Simulation summary

* tetragonal Y5RuZn4 intermetallic [P4/mmm]: r2SCAN imaginary dielectric function ε2 (interband only) at 3 eV 12, imaginary dielectric function ε2 (interband only) at 5 eV 7.0
* cubic rhodium platinum silicide (RhPtSi) [F-43m]: r2SCAN imaginary dielectric function ε2 (interband only) at 3 eV 6.6, imaginary dielectric function ε2 (interband only) at 5 eV 8.2